Computed values

r²SCAN gives NaYMgWO6 in P21 an electrons per atom (filled shells, Y 4d) of 1.1, a band centre from the valence band top (filled shells, Y 4d) of -2.38 eV, an electrons per atom (filled shells, W 5d) of 3.0, a band centre from the valence band top (filled shells, W 5d) of -4.06 eV, an electrons per atom (filled shells, O 2p) of 5.0 and a band centre from the valence band top (filled shells, O 2p) of -1.95 eV.

r²SCAN gives Eu2Te4O11 in C2/c an electrons per atom (filled shells, Te 5p) of 1.9, a band centre from the valence band top (filled shells, Te 5p) of -4.26 eV, an electrons per atom (filled shells, O 2p) of 4.9 and a band centre from the valence band top (filled shells, O 2p) of -2.59 eV.

r²SCAN predicts that ordered KNa0.5Li0.5O in Ibam has an electrons per atom (filled shells, K 3p) of 6.0, a band centre from the valence band top (filled shells, K 3p) of -13.50 eV, an electrons per atom (filled shells, O 2p) of 5.4 and a band centre from the valence band top (filled shells, O 2p) of -0.65 eV.

r2SCAN+U+rVV10 gives Cs3Cu2CdCl9 in C2/m an electrons per atom (filled shells, Cl 3p) of 5.6 and a band centre from the valence band top (filled shells, Cl 3p) of -1.66 eV.

r²SCAN gives Hf3Ni2Zn9 in Immm an electrons per atom (filled shells, Hf 5d) of 3.7, a band centre from the Fermi level (filled shells, Hf 5d) of -2.26 eV, an electrons per atom (filled shells, Ni 3d) of 9.0, a band centre from the Fermi level (filled shells, Ni 3d) of -2.02 eV, an electrons per atom (filled shells, Zn 3d) of 9.9 and a band centre from the Fermi level (filled shells, Zn 3d) of -7.49 eV.

r²SCAN gives Pt9Ga3B4 in P-62c an electrons per atom (filled shells, B 2p) of 2.5 and a band centre from the Fermi level (filled shells, B 2p) of -5.34 eV.

r²SCAN predicts that NaGaGe2O6 pyroxene has an electrons per atom (filled shells, Ge 4p) of 1.0, a band centre from the valence band top (filled shells, Ge 4p) of -3.98 eV, an electrons per atom (filled shells, O 2p) of 5.0 and a band centre from the valence band top (filled shells, O 2p) of -2.19 eV.

r2SCAN+rVV10 predicts that Er2OBr3 in C2/m has an electrons per atom (filled shells, Er 5d) of 1.5, a band centre from the valence band top (filled shells, Er 5d) of -4.54 eV, an electrons per atom (filled shells, O 2p) of 4.9, a band centre from the valence band top (filled shells, O 2p) of -5.88 eV, an electrons per atom (filled shells, Br 4p) of 5.3 and a band centre from the valence band top (filled shells, Br 4p) of -4.83 eV.

r²SCAN gives ScGaAl2O6 in C2/c an electrons per atom (filled shells, Al 3p) of 0.7, a band centre from the valence band top (filled shells, Al 3p) of -3.50 eV, an electrons per atom (filled shells, O 2p) of 5.1 and a band centre from the valence band top (filled shells, O 2p) of -2.46 eV.

r²SCAN gives BaAgIn2Sn in Imm2 an electrons per atom (filled shells, Ba 5p) of 6.0, a band centre from the Fermi level (filled shells, Ba 5p) of -14.03 eV, an electrons per atom (filled shells, Ag 4d) of 9.8, a band centre from the Fermi level (filled shells, Ag 4d) of -4.84 eV, an electrons per atom (filled shells, In 5s) of 1.2 and a band centre from the Fermi level (filled shells, In 5s) of -5.91 eV.

r2SCAN+U gives K2TlCeCl6 in P21/c an electrons per atom (filled shells, K 3p) of 6.0, a band centre from the valence band top (filled shells, K 3p) of -13.32 eV, an electrons per atom (filled shells, Tl 6s) of 1.9, a band centre from the valence band top (filled shells, Tl 6s) of -4.20 eV, an electrons per atom (filled shells, Tl 6p) of 0.7 and an electrons per atom (filled shells, Ce 5d) of 1.6.

r²SCAN gives Ti5ZnSb3 in P63/mcm an electrons per atom (filled shells, Sb 5p) of 3.7 and a band centre from the Fermi level (filled shells, Sb 5p) of -4.01 eV.

r²SCAN gives Mg3Rh2PtIn3 in P-62m an electrons per atom (filled shells, Rh 4d) of 8.6, a band centre from the Fermi level (filled shells, Rh 4d) of -2.18 eV, an electrons per atom (filled shells, Pt 5d) of 9.4, a band centre from the Fermi level (filled shells, Pt 5d) of -3.48 eV, an electrons per atom (filled shells, In 5s) of 1.3 and a band centre from the Fermi level (filled shells, In 5s) of -6.13 eV.

r²SCAN gives TiCoPdZn in P4mm an electrons per atom (filled shells, Zn 3d) of 10 and a band centre from the Fermi level (filled shells, Zn 3d) of -7.46 eV.

r2SCAN+rVV10 predicts that inverse perovskite Ba3PbO has an electrons per atom (filled shells, O 2p) of 5.3 and a band centre from the Fermi level (filled shells, O 2p) of -3.90 eV.

r2SCAN+U gives SrLa4Cr5O15 in C2/m an electrons per atom (filled shells, O 2p) of 4.9 and a band centre from the Fermi level (filled shells, O 2p) of -3.43 eV.